Computed values

Task: estimate the PBE0-D3(BJ) result for the gas-phase reaction PEt3 + HF → PEt2F + C2H6.
Answer: ΔrH(298 K) -54.2 kJ/mol and entropy of reaction at 298 K and 1 bar 17 J/(mol K)

Task: estimate the r²SCAN-D4//PBE0-D3(BJ) result for the gas-phase reaction Ni(acac)2 + HF → NiF(acac) + Hacac (acac: acetylacetonato) (remark: not checked against measurements; a ground state's spin is unsure; the program warned about an electronic state).
Answer: ΔrH(298 K) 95.8 kJ/mol

Task: estimate the PBE0-D3(BJ)//ωB97X-D3(BJ) result for the gas-phase reaction HfCpCl3 + Si(NH2)(OSiH3)3 → Hf(NHSi(OSiH3)3)Cl3 + CpH (second reactant: a molecular model of an amino group on oxide; surface modeled: silicon oxynitride) (remark: not checked against measurements; the new group bends back onto the metal, which a surface may not allow).
Answer: reaction enthalpy ΔHr (298 K) 47.3 kJ/mol

Task: estimate the r²SCAN-D4//ωB97X-D3(BJ) result for the gas-phase ligand exchange Cu(iPr-amd) + BH3 → CuH + BH2N(C(CH3)(NCH(CH3)2))(CH(CH3)2) (iPr-amd: N,N'-diisopropylacetamidinate) (remark: not checked against measurements).
Answer: reaction enthalpy ΔHr (298 K) -101.2 kJ/mol